With r2SCAN, we obtain for MnFe3Co3 (Fmm2) a net magnetic moment of 2.45 μB per atom.
With N12, we obtain for Ni2MnGa (I4/mmm) (at 15 GPa) a net magnetic moment of 0.94 μB per atom. As measured, Ni2MnGa (Fm-3m) at ambient pressure has a saturation moment per atom of 1.04 μB.